* β-Si3N4(0001) with 6.0 NH2 and 6.0 NH per nm², band of the N-H stretch of weakly hydrogen-bonded NH bonded to Hf and Si (one mode per cell) at the reacting site after the step N-H* + Hf(NMe2)4 → N-Hf(NMe2)3* + HNMe2, 1.5 nm² cell: rev-vdW-DF2 (remark: the product may have lower forms) mean length of the bonds involved in the stretch 1.023 Å
* (101)-oriented alpha-cristobalite SiO2 with 4.9 Q3 Si-OH surface sites per nm², band of the antisymmetric N-C stretch of CH3 bonded to N (mixed with the rock of CH3 bonded to N; the higher in wavenumber of 2 such; one mode per cell) at the reacting site after the step O-H* + HfCp(NMe2)3 → O-Hf(C5H5)(NMe2)2* + HNMe2, 1.6 nm² cell: DFT-PBEsol (remark: the product may have lower forms) mean length of the bonds involved in the stretch 1.445 Å
* Si (001) (2×1 phase, H-capped elsewhere), band of the antisymmetric Si-H stretch of SiH3 bonded to Si (2 modes per cell) at the reacting site after the step Si2H6(g) → Si2H5* + H* (at the two atoms of one dimer (bare Si and bare Si)), 2.4 nm² cell: rev-vdW-DF2 (remark: the product may have lower forms) mean length of the bonds involved in the stretch 1.496 Å
* hydroxylated monoclinic HfO2(-111), with 2.3 terminal OH and 2.3 bridging OH per nm², band of the C-C stretch of CH3 bonded to C (mixed with the skeletal bend at Zn bonded to C and two O; one mode per cell) at the reacting site after the step O-H* + ZnEt2 → O-ZnEt* + C2H6, 1.3 nm² cell: rev-vdW-DF2 (remark: the product may have lower forms) mean length of the bonds involved in the stretch 1.538 Å
* fluorinated α-Al2O3(1-102), with 8.2 terminal F and 8.2 bridging F per nm², band of the Al-F stretch of F bonded to Al (the lower in wavenumber of 2 such; 9 modes per cell), 1.2 nm² cell: DFT-PBEsol mean length of the bonds involved in the stretch 1.634 Å
* Ge(110) covered with hydrogen except at the reacting site, band of the symmetric P-H stretch of PH2 bonded to Ge (one mode per cell) at the reacting site after the step PH3(g) → PH2* + H* (at two bonded surface atoms (bare Ge and bare Ge)), 1.4 nm² cell: rev-vdW-DF2 (remark: the product may have lower forms) mean length of the bonds involved in the stretch 1.434 Å